Task: estimate the rev-vdW-DF2 result for Al(CH3)3 adsorbed on Mo(321) precovered with 6.3 Br per nm² (1.11 nm² cell) (remark: an adsorbed state may be short-lived).
Answer: net atoms-in-molecules (AIM) charge of the adsorbate 0.02 e, work function shift upon adsorption -0.22 eV and ω<sub>max</sub> of the adsorbate (harmonic) 3048 1/cm

Q: What does r²SCAN+rVV10 give for SiH2(NEt2)2 adsorbed on bare GaN(10-10) (coverage 0.55 × 10¹⁴ cm⁻², molecular state) (remark: partly dissociated, with a bond stretched by over 18%)?
A: The net QTAIM charge of the adsorbate is 0.29 e and the change in vacuum level on adsorption is -0.72 eV.